Computed values

compound, method, remark, result
Pd adatom on Ir(100), RPBE, the same calculation in r2SCAN+rVV10 missed its lab check on barriers, hopping diffusion barrier in the easiest direction 0.737 eV; barrier for exchange with a surface atom 1.321 eV
Hf adatom on Rh(110), DFT-PBEsol, "the same calculation in r2SCAN+rVV10 missed its lab check on barriers; the adatom is metastable, as it's lower once it enters or rearranges the surface", hopping diffusion barrier in the easiest direction 0.301 eV; hopping diffusion barrier in the second easiest direction 1.818 eV; barrier for exchange with a surface atom 0.480 eV
isolated Ir atom adsorbed on 1L-WSe2 at +3% biaxial strain, HSE06//r2SCAN+rVV10, the same calculation in r2SCAN+rVV10 missed its lab check on barriers, hopping diffusion barrier in the easiest direction 1.118 eV
isolated Au adatom on Ta(110) under 1.5% biaxial tensile strain, r2SCAN+rVV10, not checked against measurements, hopping diffusion barrier in the easiest direction 0.414 eV
single cobalt adatom on Al(111) whose surface layer is a quarter Bi, RPBE, "not checked against measurements; the adatom is metastable, as it's lower once it enters or rearranges the surface; the adatom is partly embedded, or the surface buckles under it; the added element's arrangement is assumed", hopping diffusion barrier in the easiest direction 0.510 eV; barrier for exchange with a surface atom 0.126 eV
a single Hf adatom on Pt(100), r2SCAN+rVV10, this method missed its lab check on barriers, hopping diffusion barrier in the easiest direction 1.685 eV; barrier for exchange with a surface atom 0.588 eV
B adatom on Au(111), DFT-PBEsol, the same calculation in r2SCAN+rVV10 missed its lab check on barriers, hopping diffusion barrier in the easiest direction 0.184 eV
single zirconium adatom on a bare ZrN(100) surface, r2SCAN+rVV10, this method missed its lab check on barriers; the program warned about an electronic state, hopping diffusion barrier in the easiest direction 1.016 eV
lone V adatom on TiN(111) with O filling all the sites that the next N layer would occupy, rev-vdW-DF2, the same calculation in r2SCAN+rVV10 missed its lab check on barriers; functionals disagree on its spin; an idealized termination, hopping diffusion barrier in the easiest direction 1.027 eV
"Co/Rh(2 ML)/Ru(0001) (single adatom, pseudomorphic film)", RPBE, not checked against measurements; the added element's arrangement is assumed, hopping diffusion barrier in the easiest direction 0.224 eV
individual silver adatom on the surface of monolayer 1T-PtS2, DFT-PBEsol, the same calculation in r2SCAN+rVV10 missed its lab check on barriers, hopping diffusion barrier in the easiest direction 0.193 eV
H adatom on W(100), DFT-PBEsol, the same calculation in r2SCAN+rVV10 missed its lab check on barriers, hopping diffusion barrier in the easiest direction 0.421 eV; hopping diffusion barrier in the second easiest direction 0.523 eV
a single P adatom on Mg(0001), r2SCAN+rVV10, this method missed its lab check on barriers, hopping diffusion barrier in the easiest direction 0.215 eV
single cobalt adatom on Cu(100) whose surface layer is a quarter Zn, DFT-PBEsol, not checked against measurements; the added element's arrangement is assumed, hopping diffusion barrier in the easiest direction 0.823 eV; barrier for exchange with a surface atom 0.691 eV
single Fe atom adsorbed on monolayer MoTe2, rev-vdW-DF2, the same calculation in r2SCAN+rVV10 missed its lab check on barriers; assumes that the spin changes freely along the path, hopping diffusion barrier in the easiest direction 0.836 eV
a single Co adatom on Re(0001), RPBE, the same calculation in r2SCAN+rVV10 missed its lab check on barriers, hopping diffusion barrier in the easiest direction 0.259 eV